DFT results

monoclinic GeReO4 (space group C2/m, No. 12) | DFT-HSE06 | calculated least direct gap: 2.49 eV
trigonal zinc molybdenum oxide (ZnMo2O5) (space group P3m1, No. 156) | DFT-r2SCAN | formation energy: -2.0 eV per atom
Ba2Fe3IrAs4 (space group P4/nmm) | DFT-r2SCAN | volume: 22 Å³ per atom
orthorhombic NaSr2AsI2 (space group Pmmn, No. 59) | DFT-r2SCAN | formation energy: -1.6 eV per atom
Zr3TiB8 (space group P6/mmm) | DFT-r2SCAN | density: 5.74 g/cm³ | energy above competing phases: 14 meV/atom | cohesive energy: 7.00 eV/atom | states at Fermi level: 0.11 per eV per atom
2H-WSe2(0001) surface (space group P6_3/mmc, No. 194) | r2SCAN+rVV10 | surface energy: 0.2 J/m²
ScInN2 (space group P-3m1), no spin | DFT-r2SCAN | volume: 12 Å³ per atom
monoclinic LiCrB2O5(OH) (space group C2, No. 5) | r2SCAN+U | net magnetic moment: 0.2 μB per atom
Ni2Pt3 (space group P4/m), double counting: fixed, bands: pbesol, kelvin: 600 | PBEsol+DMFT at 600 K with a fixed double counting, paramagnetic | paramagnet's gap by DMFT: 0.0 eV | mass enhancement by DMFT: 1.53 | electronic heat capacity coefficient γ by DMFT, per formula unit: 31.4 mJ/(mol K²) | paramagnet's largest lasting local moment along one axis by DMFT: 0.33 μB | largest instantaneous local moment along one axis by DMFT: 1.07 μB
rhombohedral zirconium selenide (Zr3Se5) (space group R-3m, No. 166) | r2SCAN+rVV10 | volume: 25 Å³ per atom
tetragonal Cs3(AsF6)F (space group P4/mbm, No. 127) | r2SCAN+rVV10 | shear modulus: 11 GPa | Young's modulus: 30 GPa
triclinic copper iron oxide (Cu5FeO4) (space group P-1, No. 2) | r2SCAN+U | density: 5.27 g/cm³ | energy above competing phases: 58 meV/atom
Ba3FeWN5 (space group P-1) | DFT-r2SCAN | formation energy: -0.9 eV per atom
hexagonal lithium nickel molybdenum nitride (Li2NiMo3N6) (space group P6_3/mcm, No. 193) | DFT-r2SCAN | shear modulus: 118 GPa | Young's modulus: 295 GPa
Mn2GaSi (space group P-31m) | DFT-r2SCAN | largest atomic moment: 3.30 μB | magnetisation: 1.20 T | size of the spin polarisation at Fermi level: 9 % | lead of parallel spins over the best other order: 5 meV per magnetic atom
monoclinic Al(AsF6)F2 (space group C2/m, No. 12) | DFT-r2SCAN | bulk modulus: 42 GPa
orthorhombic BiCuMnGeO6 (space group Pnma, No. 62) | r2SCAN+U | density: 6.50 g/cm³ | energy above competing phases: 62 meV/atom
trigonal Li2Mn3GeO6 (space group P31m, No. 157) | r2SCAN+U | net magnetic moment: 0.0 μB per atom
orthorhombic scandium gallium nitride (Sc3GaN4) (space group Pmn2_1, No. 31) | DFT-r2SCAN | net magnetic moment: 0.0 μB per atom
trigonal gallium aluminum boride (Ga2AlB3) (space group P-3m1, No. 164) | DFT-r2SCAN | density: 4.85 g/cm³ | energy above competing phases: 139 meV/atom | cohesive energy: 4.54 eV/atom | states at Fermi level: 0.20 per eV per atom
Y2WMoN6 (space group Fm-3m) | DFT-r2SCAN | formation energy: -0.9 eV per atom
SrYGaTe4 (space group Pnma) | DFT-r2SCAN | formation energy: -1.3 eV per atom
monoclinic calcium zirconium selenide (CaZrSe3) (space group P2/m, No. 10) | DFT-r2SCAN | volume: 28 Å³ per atom
orthorhombic SiOS (space group I2_12_12_1, No. 24) | r2SCAN+rVV10 | density: 2.34 g/cm³ | energy above competing phases: 109 meV/atom | cohesive energy: 5.38 eV/atom